Crystal	System	Theory	Average nearest-neighbour interatomic distance [angstrom]	Separation of the outermost nuclei along the surface normal [angstrom]	Smallest first-neighbour distance of antimony [angstrom]	Longest Sb–X distance (X = first-shell neighbor) [angstrom]
ordered BiSbTe$_{1.5}$Se$_{1.5}$	2D slab, biaxially strained in plane by -1.6%	DFT (PBE)	2.887	7.803	2.686	3.353